Within optB86b-vdW on r2SCAN geometries, dissolved In in TaC (Fm-3m) (rich limits set by the pure elements or spontaneous vacancies, ignoring other compounds) (remark: the same calculation in r2SCAN missed its lab check) is found to have an activation energy for C-vacancy-mediated diffusion at equilibrium under Ta-rich conditions, referenced to the most stable site of 6.11 eV and an activation energy for C-vacancy-mediated diffusion at equilibrium under C-rich conditions, referenced to the most stable site of 7.90 eV.